Simulation summary

| compound | case | functional | remark | result |
|---|---|---|---|---|
| MgO(100), initially bare, with O swapped for 2 F at 8.5 nm⁻² | recoil ejection of MgF4 from the surface, kick along the outward normal to the group MgF4 as a whole with ligands that it shared with its neighbours, which has 1 Mg-O and 6 F-Mg bonds to the surface and whose Mg is outermost, 1.41 nm² cell at 0 K, one trajectory after a recoil of 11.25 eV | r2SCAN molecular dynamics | - | θ of ejected MgF<sub>2</sub> (from the normal, on clearing the surface) 15 °; in-plane translational energy of MgF<sub>2</sub> on leaving the surface 0.03 eV; rotational and vibrational kinetic energy of MgF<sub>2</sub> on leaving the surface 0.20 eV; E<sub>k</sub>(slab) when the MgF<sub>2</sub> gets clear of the surface 2.00 eV; displacement of the most displaced slab atom as the departing MgF<sub>2</sub> clears the surface 4.02 Å |
| amorphous HfO2 with 6.7 OH per nm², then modified (added HCl: 5.0 per nm²) | recoil ejection of HfCl3 from the surface, outward-normal kick to the whole HfCl<sub>3</sub> group incl. shared ligands, 4 Hf-O and 1 Cl-Hf bonds to the surface, Hf 1.85 Å below the highest atom, 1.19 nm² cell, 0 K, one trajectory, 8.154 eV recoil | r2SCAN molecular dynamics | may be off, as the trajectory didn't conserve energy well; a learned potential made the glass | θ of ejected HfCl<sub>3</sub>(OH) (from the normal, on clearing the surface) 21 °; in-plane translational energy of HfCl<sub>3</sub>(OH) on leaving the surface 0.06 eV; rotational and vibrational kinetic energy of HfCl<sub>3</sub>(OH) on leaving the surface 0.85 eV; E<sub>k</sub>(slab) when the HfCl<sub>3</sub>(OH) gets clear of the surface 1.77 eV; displacement of the most displaced slab atom as the departing HfCl<sub>3</sub>(OH) clears the surface 3.91 Å |
| monolayer of MoS2, then modified (S replaced by Cl: 2.9 per nm²) | recoil ejection of MoCl from the surface, kick along the outward normal to the group MoCl as a whole with ligands that it shared with its neighbours, which has 4 Mo-S, 1 Mo-Cl and 2 Cl-Mo bonds to the surface and whose Mo lies 1.90 Å below the highest atom, 1.40 nm² cell at 0 K, one trajectory after a recoil of 14.76 eV | r2SCAN molecular dynamics | - | θ of ejected MoClS (from the normal, on clearing the surface) 11 °; in-plane translational energy of MoClS on leaving the surface 0.03 eV; rotational and vibrational kinetic energy of MoClS on leaving the surface 0.58 eV; E<sub>k</sub>(slab) when the MoClS gets clear of the surface 2.62 eV; displacement of the most displaced slab atom as the departing MoClS clears the surface 0.79 Å |
| α-Al<sub>2</sub>O<sub>3</sub>(0001), initially bare, with O replaced by 2 F at 5.1 per nm² | recoil ejection of AlF from the surface, outward-normal kick to AlF (2× Al-O, 2× Al-F surface bonds, Al at −1.15 Å relative to the highest atom), 1.37 nm² cell area, 0 K, one trajectory, 7.644 eV recoil | r2SCAN molecular dynamics | may be off, as the trajectory didn't conserve energy well | θ of ejected AlF<sub>3</sub> (from the normal, on clearing the surface) 46 °; in-plane translational energy of AlF<sub>3</sub> on leaving the surface 0.24 eV; rotational and vibrational kinetic energy of AlF<sub>3</sub> on leaving the surface 0.47 eV; E<sub>k</sub>(slab) when the AlF<sub>3</sub> gets clear of the surface 0.86 eV; displacement of the most displaced slab atom as the departing AlF<sub>3</sub> clears the surface 0.58 Å |